First-principles data

r2SCAN + transition-state theory run on interstitial H in amorphous In-Ga-Zn oxide (In:Ga:Zn = 2:1:1), 171-atom sample no. 1 (remark: a learned potential made the glass; the activation energy is too high, to judge by measurements) finished: E_a of defect diffusion in charge state +1, 100–400 °C = 1.03 eV, base-10 logarithm of the diffusivity prefactor D_0 in cm²/s in the +1 charge state, 100–400 °C = -1.3
optB88-vdW//r2SCAN+rVV10 run on clean Cu(111), reaction C6H4N3* + H2 → benzotriazole + H* at a full inhibitor layer of benzotriazole (bound by benzotriazole → C6H4N3* + ½ H2; 4.7 per nm²), 1.48 nm² cell (remark: r2SCAN+rVV10 missed its lab check on layers' densities and losses) finished: transition-state energy referenced to the reactants at infinite separation = 0.61 eV, maximum activation energy from any minimum along the reaction path = 0.37 eV, ΔE_rxn (separated reactants → adsorbed products) = -0.32 eV
rev-vdW-DF2 run on C₂H₅(a) → C₂H₄(a) + H(a) on the Si-terminated (111) face of CoSi₂ (remark: the barrier may be too low, as DFT didn't follow the whole path) finished: length of the breaking C-H bond in the transition state = 1.63 angstrom, magnitude of the imaginary vibrational wavenumber at the saddle point, slab kept rigid = 745 1/cm, q_Bader(ads) at the TS = -0.82 e, ZPE difference between transition state and initial state = -0.14 eV
ωB97X-D3(BJ) run on gaseous P(iPr)Cl2⁻, doublet, anion of: dichloro(isopropyl)phosphine finished: vibrational zero-point energy = 2.628 eV